r²SCAN gives gamma-Nb4N3 (I4/mmm) (+3% biaxial strain in the (001) plane) a density of states within about 0.2 eV of the Fermi level of 0.394 states/eV per atom.
rev-vdW-DF2 predicts that YGaN₂ (yttrium gallium nitride) (#166) has a hole mass (harmonic mean over directions) of 0.672 m_e, an elastic constant C11 of 299.9 GPa, an elastic constant C12 of 134.3 GPa, an elastic constant C13 of 90.28 GPa and an elastic constant C33 of 323.0 GPa.
GW (G0W0@PBE) gives ScAgSTe (#25) a calculated band gap of 0.88 eV.
PET-MAD-S 1.6 (machine-learned potential) gives InBiS₂ (indium bismuth sulfide) (#187) a volume of 28.8 Å³/atom.
PBE+D3 predicts that trigonal Te (P3121) (-1% uniaxial strain along [11-20]) has an energy relative to the unstrained cell of 0.324 meV/atom and a uniaxial stress, positive in tension of -0.314 GPa.
GGA-PBE predicts that MgGaAlO₄ (magnesium gallium aluminum oxide) (#74) ((001)-plane biaxial strain: -2%) has a volume of 10.1 Å³/atom.
GGA-PBE gives GaB₂N₂As (#156) (at 7.5 GPa) a density of states within about 0.2 eV of the Fermi level of 0.045 states/eV per atom.
GGA-PBE gives Nb₅Mn₅Si₆ (niobium manganese silicide) (#157) a volume of 14.4 Å³/atom.